First-principles data

Within DFT (r2SCAN), tetragonal B2 Co1 Cr2 (P4/mbm, tetragonal) is found to have a heat of formation of -0.32 eV/atom.

Within optB88-vdW, tetragonal Cu1 Mg4 Pt1 (I422, tetragonal) (remark: doubtful: it includes the strain energy of another functional's geometry) is found to have a heat of formation of -0.41 eV/atom.

Within DFT (PBEsol), orthorhombic B2 Ni3 Pd1 (Fmm2, orthorhombic) is found to have a heat of formation of -0.24 eV/atom.

orthorhombic K1 La1 Mn1 O5 Y1 (Imm2, orthorhombic) was studied in hybrid DFT (HSE06), where its heat of formation equals -2.75 eV/atom.

Within rVV10, monoclinic Cd1 I4 Pb1 (C2/m, monoclinic) is found to have a heat of formation of -0.94 eV/atom.

Within MACE-MPA-0 (machine-learned potential), CrMo2WPt4Pd4 (Pmm2) is found to have a heat of formation of -0.22 eV/atom.

A two-dimensional (2D) nanosheet of monoclinic S5 Se5 Sn4 Ta1 (Cm, monoclinic) (1 layer) was studied in MACE-MPA-0 (machine-learned potential) (remark: doubtful: it includes the strain energy of another functional's geometry), where its heat of formation equals -0.45 eV/atom.

Within PET-OMat-S (machine-learned potential), NbW4 (C2/m) is found to have a heat of formation of -0.04 eV/atom.

monoclinic Ge1 Se3 Sr1 (C2/m, monoclinic) was studied in hybrid DFT (HSE06) (remark: doubtful: it includes the strain energy of another functional's geometry), where its heat of formation equals -1.04 eV/atom.

Within r2SCAN+D3(BJ), YSeF (P63/mmc) is found to have a heat of formation of -3.21 eV/atom.

Within hybrid DFT (HSE06), Y2ZrRh3 (P-3m1) (remark: doubtful: it includes the strain energy of another functional's geometry) is found to have a heat of formation of -0.99 eV/atom.

tetragonal Ag1 Al1 Cu1 Ti1 (P4mm, tetragonal) was studied in DFT (PBEsol), where its heat of formation equals -0.17 eV/atom.